Simulation summary

| compound | symmetry | functional | remark | top optical phonon [cm-1] |
|---|---|---|---|---|
| BaLaAuTeSe<sub>2</sub> | Cmcm, orthorhombic | r²SCAN+rVV10 | without LO-TO splitting | 167 |
| CaGa<sub>2</sub>O<sub>4</sub> | Ama2, orthorhombic | r²SCAN | has imaginary modes; without LO-TO splitting | 772 |